Calculated properties

formula & space group & case & functional & remark & result \\
\hline
Cu3Co3S4Se2 & P3m1 & Cl substituting for Se (3-fold site), 16.7% Cl & rVV10 & doubtful & M$_{tot}$ per cell 4.59 μB \\
Ge$_{2}$SSe$_{3}$ & No. 5 & Ga dopant on a Ge site (Ga$_{Ge}$) (next to 2 S and 2 Se), 1 in 12 & r2SCAN meta-GGA & doubtful: the moment doesn't fit the electron count, so bands are partly filled on this k-mesh & M$_{tot}$ per cell 0.788 μB; highest spin magnetic moment among all atomic sites 0.067 μB \\
TiNiGe & Pnma & neutral H interstitial, 24-atom cell & DFT (PBEsol) & doubtful & M$_{tot}$ per cell 0.338 μB; highest spin magnetic moment among all atomic sites 0.023 μB \\
BAl$_{5}$N$_{6}$ & No. 146 & neutral vacant N site (Va$_{N}$) (site 4 of 4), 48-atom cell & r2SCAN meta-GGA & - & M$_{tot}$ per cell 1 μB; highest spin magnetic moment among all atomic sites 0.107 μB \\
graphite (carbon) & No. 194 & substitutional P atom (P$_{C}$) (site 1 of 2), 1 in 48 & DFT-LDA & doubtful & M$_{tot}$ per cell 0.234 μB; highest spin magnetic moment among all atomic sites 0.051 μB \\
Zn$_{2}$STe & No. 156 & neutral antisite Te on the Zn sublattice (Te$_{Zn}$) (site 6 of 6), 36-atom cell & WC & - & M$_{tot}$ per cell 0.078 μB; highest spin magnetic moment among all atomic sites 0.033 μB \\
Na3AsSe3 & P213 & I substituting for Se, 1 in 12 & DFT (PBE) & - & M$_{tot}$ per cell 1 μB; highest spin magnetic moment among all atomic sites 0.669 μB \\
Cr$_{3}$AlO$_{4}$Cl$_{4}$ & - & neutral vacant Cr site (Va$_{Cr}$) (6-fold site) in a sheet, 24-atom cell & DFT (PBEsol) & - & M$_{tot}$ per cell 12 μB; highest spin magnetic moment among all atomic sites 2.348 μB \\
In$_{4}$AsP$_{3}$ & No. 215 & neutral vacant P site (Va$_{P}$), 32-atom cell & SCAN & doubtful: the moment doesn't fit the electron count, so bands are partly filled on this k-mesh & M$_{tot}$ per cell 0.852 μB; highest spin magnetic moment among all atomic sites 0.048 μB \\
zinc germanate & No. 122 & neutral vacant Zn site (Va$_{Zn}$), 28-atom cell & DFT (PBE) & - & M$_{tot}$ per cell 2 μB; highest spin magnetic moment among all atomic sites 0.155 μB \\
LaYNb$_{2}$O$_{8}$ & No. 5 & neutral antisite La on the Nb sublattice (La$_{Nb}$) (site 1 of 2), 24-atom cell & WC & - & M$_{tot}$ per cell 2 μB; highest spin magnetic moment among all atomic sites 0.366 μB \\
PbSb2O6-type CaSb2O6 & P-31m & Ge substituting for Sb, 1 in 16 & r2SCAN meta-GGA & - & M$_{tot}$ per cell 1 μB; highest spin magnetic moment among all atomic sites 0.127 μB \\